According to r²SCAN, CoCuSn4 (space group P4/mmm) has a phonon-limited basal-plane resistivity at 300 K of 16.44 uOhm cm, a phonon-limited electrical resistivity ρ_c at 300 K of 13.40 uOhm cm, an e-ph coupling constant of 0.282 and an electronic MFP λ_e (T = 300 K) of 11.14 nm.
At the HSE06 level, La4SSe2Sn (space group I4/mmm) shows an aggregate shear-wave velocity V_S of 2.487 km s⁻¹ and a Θ_D (elastic) of 266.9 K.
At the GGA-PBEsol level, SrRuCoAs2 (space group I-4m2) shows a DOS within ~0.2 eV of E_F of 0.433 states/eV per atom, an arithmetic mean of the Voigt and Reuss shear moduli of 44.55 GPa, a Hill-averaged Young's modulus of 114.5 GPa, an elastic constant C11 of 184.8 GPa, an elastic constant C12 of 71.94 GPa and an elastic constant C13 of 61.00 GPa.
According to GFN1-xTB (tight binding), ordered Sn0.25Si0.25Ge0.5 (space group P3m1) (+4.5% [1-100] uniaxial strain) has a lowest q = 0 optical phonon frequency ν_opt (minus sign if imaginary) of 25.84 1/cm.
At the BEEF-vdW level, CuAl (space group Pm-3m) (+2.4% biaxial strain in the (001) plane, other dimensions held) shows a lowest q = 0 optical phonon frequency ν_opt (minus sign if imaginary) of 213.9 1/cm.
At the r²SCAN level, La2Ti4Pd3Rh (space group Amm2) shows a ρ of 7.192 g/cm^3, a mean nearest-neighbour distance of 2.695 Å, a cell parameter a of 6.245 Å, a lattice parameter b of 6.227 Å, a unit cell dimension c of 10.58 Å and an avg. distance from Rh to its 5 NNs of 2.539 Å.
At the HSE06 level, BaPtZn (space group P63/mmc) shows a heat of formation of -0.7 eV/atom.
At the GGA-PBEsol level, CsO3RbSn2 (space group C2) (lattice parameters set to CsKSn2O3 values) (remark: without LO-TO splitting) shows a highest phonon wavenumber at q = 0 (without LO–TO splitting) of 647 1/cm.
According to HSE06, ordered WTe1.5Se0.5 (space group Cm) has a computed band gap E_g of 1.3 eV.
At the r²SCAN level, AlBN2 (space group Pmn21) shows a cell parameter a of 2.830 Å, a lattice parameter b of 5.016 Å, a unit cell dimension c of 4.518 Å, a ρ of 3.408 g/cm^3, a mean nearest-neighbour distance of 1.636 Å and a minimum distance from N to its nearest neighbors of 1.546 Å.
According to r²SCAN, CoPd3Si8 (space group Cmmm) has a cell volume per atom of 15 Å³ per atom.
At the r²SCAN level, Sr4SbPBr2 (space group I-4m2) shows a static dielectric constant κ of 13.
At the GGA-PBEsol level, CsRb2LaI6 (space group R3) shows a K_0 of 8 GPa.
At the HSE12s+SOC level, AsN2SiTi4 (space group P-6m2) shows a cell volume per atom of 12 Å³ per atom.
According to r²SCAN, alpha-Si3N4 (space group P31c) (+3% biaxial strain in the (11-20) plane) has a static dielectric constant κ of 8. Experimentally, unstrained Si3N4 (α, P31c) has a static permittivity of 7.68 (CVD, at 35 GHz, density 3.15 g/cm3).
According to GGA-PBEsol, NO3Sr2Ta (space group Cmcm) (-1.2% equibiaxial strain in (010)) (remark: doubtful) has a ⟨ε_∞⟩ of 5.840 and a directionally averaged long-wavelength refractive index of 2.417.
According to r²SCAN, SrLaNi4 (space group F-43m) has an electrical resistivity at 300 K of 54 uOhm cm.
At the HSE06 level, S2SeY2 (space group Immm) ([010], [100] shear strain component = +6.75%) shows a computed smallest valence-to-conduction band gap at the same k-point of 3.088 eV.
According to SevenNet-l3i5 (machine-learned potential), SnTi3 (space group Pm-3m) has a lowest q = 0 optical phonon frequency ν_opt (minus sign if imaginary) of 99.84 1/cm.
At the GGA-PBEsol level, CaIrPd (space group Imma) shows a lowest q = 0 optical phonon frequency ν_opt (minus sign if imaginary) of 85.99 1/cm, an e-ph coupling constant of 0.311 and an electronic MFP λ_e (T = 300 K) of 9.132 nm.
According to r2SCAN+D4, Na2TeSOF4 (space group Cm) has a direction-averaged hole mass m_h (harmonic mean) of 3.147 m_0.
At the HSE06 level, AlCoRu (space group Cmcm) (-0.8% equibiaxial strain in (001)) shows a computed band gap E_g of 0.0 eV.
At the r²SCAN level, rock-salt BaO ([001], [110] shear strain component = +4.5%) shows a lowest q = 0 optical phonon frequency ν_opt (minus sign if imaginary) of 101.8 1/cm.
According to WC, Be2HgMgSe4 (space group I-4) (lattice parameters set to Be2CdHgSe4 values) has a computed band gap E_g of 1.6 eV.
According to r²SCAN, Nb4AsP3 (space group Pmm2) (-1.5% biaxial strain in the (001) plane) has a lowest q = 0 optical phonon frequency ν_opt (minus sign if imaginary) of 85.89 1/cm.
According to GGA-PBEsol, K2Na4BiAs (space group Pmm2) has a heat of formation of -0.4 eV/atom.
According to HSE06, Ga2InZn (space group P4/mmm) (lattice parameters set to InGa2Sn values) (remark: doubtful) has a mean magnitude of the group velocity on the Fermi surface of 11.50 10⁵ m/s.
At the LDA level, InNSr (space group P4/nmm) shows an elastic constant C33 of 175.3 GPa, an elastic constant C44 of 48.13 GPa, a Poisson's ratio (Hill) of 0.233, a longitudinal acoustic velocity (polycrystalline average) of 4.746 km s⁻¹, an aggregate shear-wave velocity V_S of 2.801 km s⁻¹ and a Θ_D (elastic) of 342.5 K.
At the GGA-PBEsol level, TlV2 (space group I4/mmm) (lattice parameters set to Nb2Tl values) shows a lowest q = 0 optical phonon frequency ν_opt (minus sign if imaginary) of 91.08 1/cm.
At the GGA-PBEsol level, AlBGaSb3 (space group Imm2) shows a heat of formation of 0.2 eV/atom.
At the SCAN level, Cu2HgSe4Si (space group I-42m) (under biaxial strain of -4.5% in the (001) plane, other dimensions fixed) shows a computed smallest valence-to-conduction band gap at the same k-point of 0.587 eV.
According to HSE06, RbHS (space group I4mm) has a computed smallest valence-to-conduction band gap at the same k-point of 3.891 eV.